Ga2AlN3 [P6_3mc] by GGA-PBEsol → energy measured from that of the P3m1 ordering with an unlike-pair fraction of 17% 1.039 meV per atom
FeTe2 [P-3m1] by rev-vdW-DF2 (remark: not the ground state) → DOS(EF) 1.234 states/eV per atom, Fermi velocity averaged over the Fermi surface 2.498 10⁵ m/s, spin polarisation of the electronic states near the Fermi level -65.18 %, maximum local spin moment 1.082 Bohr magnetons, energy relative to the Pnnm phase 135.1 meV per atom
1T-TiSe2 by PBE+D3(BJ) → lattice parameter along the a axis 3.482 Å, c lattice constant 5.867 Å, theoretical density 5.549 g/cm^3, mean distance to the closest neighbouring atom 2.540 Å; vs expt.: a = 3.548, c = 5.988 Å (trigonal C6, 298 K), density 5.26 g/cm³ (hexagonal)
GeSe, atomically thin sheet by GGA-PBEsol → electron affinity χ 3.42 eV
normal spinel MgGa2O4, +4.5% biaxial strain parallel to (001), zero out-of-plane strain by LDA → strain energy per atom 45.30 meV per atom, mean biaxial stress (tension positive) 14.91 GPa
TaMo2 [P-3m1] by GGA-PBEsol → θD from elastic constants 381.4 K
tetragonal BaTiO3 [P4mm], +3% biaxial strain in the (110) plane by HSE → calculated band gap Eg 3.16 eV; vs expt.: BaTiO3 (P4mm): band gap 3.3 eV (n-type)
Zr6Fe16GeSi6 [Fm-3m] by GGA-PBE → average volume per atom 13.0 Å3/atom
Cd2OS [P3m1], (0001) plane strained biaxially by +1.2% by MS2 → calculated band gap Eg 0.00 eV
Pb2HfSnO6 [Pmm2] by GGA-PBE → average volume per atom 14.4 Å3/atom
GeNi4O7 [P63] by PBE+U → average volume per atom 10.5 Å3/atom
TiMo3Te8 [P-6m2] by rVV10 → density of states N(E) averaged over approximately EF ± 0.4 eV 0.292 states/eV per atom, G_Hill 20.89 GPa, VRH Young's modulus 52.85 GPa, C11 94.03 GPa, C12 32.79 GPa, C13 16.82 GPa
ZnCdNi4O8 [F-43m], spin polarisation off by GGA-PBEsol → lattice parameter along the a axis 8.304 Å, theoretical density 6.271 g/cm^3, mean distance to the closest neighbouring atom 1.953 Å
Hf2Ti2C3N [R-3m] by PET-OMat-S (machine-learned potential) → ΔHf -1.17 eV/atom
B2 RuSi by GGA-PBEsol (remark: doubtful) → density of states N(E) averaged over approximately EF ± 0.2 eV 0.135 states/eV per atom
3C-SiC [F-43m], -1.5% biaxial strain in the (111) plane by PET-OMAD-S (machine-learned potential) → strain energy per atom 8.359 meV per atom, mean biaxial stress (tension positive) -8.877 GPa
Cs2LiBiCl6 [P4/mmm] by PET-OMat-S (machine-learned potential) → G_Hill 8.47 GPa, VRH Young's modulus 21.77 GPa, C11 50.06 GPa, C12 9.75 GPa, C13 10.01 GPa, C33 15.53 GPa
YLuIn2O6 [I-42m] by GGA-PBE → average volume per atom 13.5 Å3/atom
cubic perovskite BaSnO3 by GGA-PBE → calculated band gap Eg 0.48 eV; vs expt.: band gap 3.0 eV (cubic perovskite, indirect, approximate)
Cs2AuF4 [I4/mmm] by PET-MAD-S 1.6 (machine-learned potential) (remark: without LO-TO splitting) → maximum zone-center phonon frequency (no LO-TO splitting) 401 1/cm
CsNaPb2Br6 [P4/mmm], at 2 GPa by PBEsol+D3(BJ) → calculated band gap Eg 1.31 eV
Sn2N2S [P63/mmc] by GGA-PBEsol → ΔHf 0.12 eV/atom
Ni4GeSi3 [Pm], +2.4% biaxial strain parallel to (001), zero out-of-plane strain by GGA-PBEsol → density of states N(E) averaged over approximately EF ± 0.2 eV 0.273 states/eV per atom, strain energy per atom 16.74 meV per atom, mean biaxial stress (tension positive) 8.984 GPa
In2Ga2Se3Te, atomically thin sheet, biaxially strained in plane by +0.75% by HSE06@PBE → calculated band gap Eg 1.83 eV